Calculated properties

At the r²SCAN on HSE06 geometries level, In incorporated on the Hf sublattice in ferroelectric orthorhombic hafnia (charge 0, spin 1/2, about C1 symmetry, nucleus: O with 3 Hf at 2.05 to 2.15 Å, 4.92 Å from the atom with the most spin) (remark: a lower, rearranged state exists; the electron may be partly the host's own; in a test radical the isotropic part was over 25% off the all-electron value) shows an isotropic hyperfine parameter a for ¹⁷O of -5.70 MHz and a ¹⁷O anisotropic hfi parameter (A∥ − a)/2 of -6.27 MHz.